Calculated properties

r²SCAN predicts that Au5Si (Cm, monoclinic) has an average interband contribution to Im(ε) in the 800–2500 nm range of 53. r2SCAN+rVV10 predicts that C15H12N4O (P-1, triclinic) has a conduction-band density-of-states effective mass of 7.0 m_e, an effective density of states in the conduction band at room temperature of 4.6e+20 per cm³, a spacing of the two lowest CBs of 0.03 eV, a hole effective mass of 9.3 m_e, a valence band DOS mass of 6.4 m_e and a N_V (300 K) of 4.1e+20 per cm³. r2SCAN shifted to the HSE06 gap gives Li3As (P63/mmc, hexagonal) a calculated blueshift of the absorption onset from the bandgap of 1.42 eV, an optical absorption edge at 10 μm⁻¹ (direct transitions only) of 2.80 eV, a direct contribution to the absorption coefficient at 589 nm of 0.00 per μm and a maximum theoretical PV efficiency for a 0.5-micrometer-thick absorber (direct absorption only) of 4.1 %. HSE06 gives RbCoC4O4 (C2/c, monoclinic) a calculated energy band gap of 5.12 eV. r²SCAN predicts that Fe2As3Te (Pm, monoclinic) has a Fe 3d electron count per atom (filled states) of 7.0, a mean energy of the filled iron 3d states measured from the Fermi level of -1.79 eV, an As 4s electron count per atom (filled states) of 1.7, a mean energy of the filled arsenic 4s states measured from the Fermi level of -10.94 eV, an As 4p electron count per atom (filled states) of 3.5 and a mean energy of the filled arsenic 4p states measured from the Fermi level of -3.38 eV. r2SCAN+rVV10 gives K6BaBr8 (Fm-3m, cubic) an E above hull of 39 meV per atom, a cohesive energy E_c of 3.36 eV atom⁻¹ and a crystal density of 2.96 g/cm^3. r2SCAN+rVV10 predicts that Sr3Rh2Bi4 (C2/m, monoclinic) has a D(E_F) of 0.42 per eV per atom. r²SCAN predicts that SrAgIrF6 (P-31c, trigonal) has an E above hull of 76 meV per atom, a cohesive energy E_c of 4.22 eV atom⁻¹, a crystal density of 6.57 g/cm^3 and an energy of formation including the spin-orbit interaction of -2.339 eV atom⁻¹. r²SCAN predicts that BaAg3In2 (Cmcm, orthorhombic) has a D(E_F) of 0.51 per eV per atom. r²SCAN predicts that PtRuO4 (Cmmm, orthorhombic) has a magnetic moment per atom of 0.00 μB/atom. r2SCAN+rVV10 gives RbNaPaBr6 (P-31c, trigonal) an E_form of -1.80 eV atom⁻¹. r2SCAN+U predicts that V5O12 (C2, monoclinic) has a depth of the other spin channel's band edge below the valence band maximum of 1.39 eV and an opposite-spin CBM relative to the overall CBM of 0.05 eV. r2SCAN+rVV10 gives C10H11NTe (P-1, triclinic) an effective mass of holes at 21° to the bc-plane normal of 3.0 m_e, a hole effective mass along a direction 8° from [011] of 8.8 m_e and a hole effective mass along a direction 22° from [11−1] of 14 m_e. r²SCAN gives ZrRh2 (Pnma, orthorhombic) a (ρλ)_max (worst transport axis) of 30.1 ×10⁻¹⁶ Ω m². r²SCAN gives CaGeIrO5 (C2/c) an effective mass of electrons of 0.51 m_e. r²SCAN predicts that Bi3FeO7 (P21) has a Curie-Weiss temperature θ_CW of -252 K. r²SCAN gives K2MgPu3O12 (P-1) an effective mass of electrons of 7.00 m_e. r²SCAN gives La8CoCu2 (C2/m, monoclinic) a magnetic moment per atom of 0.10 μB/atom. r2SCAN+U predicts that triclinic CoV2O6 has a modulus of rigidity (G) of 55.1 GPa, an E of 140 GPa, a Poisson coefficient of 0.27, a crystal density of 4.28 g/cm^3, a hydrostatic bulk modulus of 95.9 GPa and a universal anisotropic index of 0.51. r²SCAN predicts that HfZr2PdCu2Al3 (Amm2) has an average QTAIM atomic volume of Hf of 15.3 Å3, an average QTAIM atomic volume of Zr of 15.0 Å3, an average QTAIM atomic volume of Pd of 28.5 Å3, an average QTAIM atomic volume of Cu of 22.5 Å3 and an average QTAIM atomic volume of Al of 10.7 Å3. HSE06 gives CeInCl4 (C2/c, monoclinic) a calculated energy band gap of 4.07 eV. r²SCAN gives LaZnGe (P-6m2) an unscreened plasma frequency of 3.41 eV, a root mean square (RMS) electron velocity on the Fermi surface of 4.31 ×10⁵ m/s, a ρλ of 19.1 ×10⁻¹⁶ Ω m², a lowest plasma frequency ω_p of 2.97 eV, a max. plasma freq. of 3.61 eV and a figure of merit ρλ along the optimal transport axis of 18.2 ×10⁻¹⁶ Ω m². r²SCAN predicts that TaCoRhGa (F-43m) has a CIELAB lightness L* of 78, a CIE a* of -7, a b* coordinate in CIELAB colour space of 3 and a chroma in the CIE L*a*b* colour space of 7. r2SCAN shifted to the HSE06 gap gives MgInRhO4 (P4122, tetragonal) a RI at 589 nm (polarization ⊥ c) of 2.25 and a n_c(589 nm) of 2.26.